First-principles data

We ran PET-OMat-S (machine-learned potential) on Fe6IrPtAl8 (I4/mmm) and found that its E_f is -0.5 eV/atom.
When BaCaRh4In2 (P2/m) is calculated with SG4 (remark: doubtful: it includes the strain energy of another functional's geometry), the E_f is -0.2 eV/atom.
When Hf3Fe (Pnma) is calculated with GGA-PBEsol, the E_f is -0.2 eV/atom.
We ran PET-OMat-S (machine-learned potential) on TiNbNi2Al4 (Pmm2) and found that its E_f is -0.4 eV/atom.
We ran AM05 on ScTaCoSi2 (C2/m) (remark: doubtful: it includes the strain energy of another functional's geometry) and found that its E_f is -0.8 eV/atom.
When AuAg (Pm-3m) is calculated with HSE (remark: doubtful: it includes the strain energy of another functional's geometry), the E_f is 0.0 eV/atom. Experiment gives Ag0.5Au0.5 (alloy, Fm-3m) a formation enthalpy of -0.95 kcal/mol (solid solution).
We ran AM05 on NiCuZn2Se4 (I-42m) (remark: doubtful: it includes the strain energy of another functional's geometry) and found that its E_f is -0.3 eV/atom.
We ran r2SCAN+rVV10 on TiSn3S7Te (P3m1) and found that its E_f is -0.7 eV/atom.
We ran r²SCAN on Sr2NiO3Cl (P4/nmm) and found that its E_f is -2.3 eV/atom.
We ran optPBE-vdW on CaOF (C2/m) and found that its E_f is -3.2 eV/atom.
When Cd2Zn3Se5 (I-4m2) is calculated with PET-OMat-S+D3(BJ) (machine-learned potential), the E_f is -0.6 eV/atom.
We ran PET-OMat-S (machine-learned potential) on NbCoNi2Si5 (Imm2) and found that its E_f is -0.4 eV/atom.
When C12H12Cl12 (P-1) is calculated with SCAN (remark: doubtful: it includes the strain energy of another functional's geometry), the E_f is -0.2 eV/atom.
When La2Mo2Al2C (C2/m) is calculated with MS0 (remark: doubtful: it includes the strain energy of another functional's geometry), the E_f is -0.2 eV/atom.
When InGa6N5As2 (R3m) is calculated with vdW-DF-C09 (remark: doubtful: it includes the strain energy of another functional's geometry), the E_f is -0.4 eV/atom.
We ran GGA-PBEsol on Hf3TiBi2As2 (P-3m1) (ordered, space group P-3m1, 0% unlike pairs) and found that its E_f is -0.7 eV/atom.
We ran HSE06+D3(BJ) on W3TaS2Se4Te2 (P3m1) (ordered, space group P3m1, 4% unlike pairs) (remark: doubtful: it includes the strain energy of another functional's geometry) and found that its E_f is -0.6 eV/atom.
When Y3PBi2 (P-3m1) is calculated with GGA-PBEsol, the E_f is -1.2 eV/atom.
We ran r2SCAN+SOC on Sc3Pd2GaSn3 (P-6) and found that its E_f is -0.7 eV/atom.
We ran r2SCAN+SOC on LaCu5 (F-43m) and found that its E_f is -0.1 eV/atom. When LaCu5 (P6/mmm) is measured, the formation enthalpy is -75.7 kJ/mol (298 K).
When Y2ZnIn (Fm-3m) is calculated with BEEF-vdW, the E_f is -0.4 eV/atom.
When InPd6Te (P4/mmm) is calculated with optB88-vdW, the E_f is -0.3 eV/atom.
When SiO2 (I41/amd) (started as anatase) is calculated with HSE (remark: doubtful: it includes the strain energy of another functional's geometry), the E_f is -2.7 eV/atom. Experiment gives SiO2 (alpha, P3121) a formation enthalpy of -910.94 kJ/mol (298 K).
We ran GGA-PBEsol on VO (F-43m) (remark: not the ground state; doubtful) and found that its E_f is -1.7 eV/atom. When VO (Fm-3m) is measured, the formation enthalpy is -426.38 kJ/mol.
When Nb2CoAl4 (Cm) is calculated with MS-PBEl (remark: doubtful: it includes the strain energy of another functional's geometry), the E_f is -0.3 eV/atom.
When In3Al3As4P2 (Cm) is calculated with PET-OMAD-S (machine-learned potential), the E_f is -0.3 eV/atom.
When ZrPtSe2Te2 (P-3m1) is calculated with RPA@r2SCAN, the E_f is -0.7 eV/atom.
We ran r²SCAN on ZrRhPdPt (Pmmm) and found that its E_f is -0.9 eV/atom.
When BaSrCuP2 (Cmc21) is calculated with r²SCAN, the E_f is -0.9 eV/atom.
We ran GGA-PBEsol on AlZnSbO (P4/nmm) and found that its E_f is -1.0 eV/atom.
We ran GGA-PBEsol on Ba3Cu2P4 (C2/m) and found that its E_f is -0.8 eV/atom.
When Co4Ga3Pb (R-3m) is calculated with MACE-MPA-0 (machine-learned potential), the E_f is 0.0 eV/atom.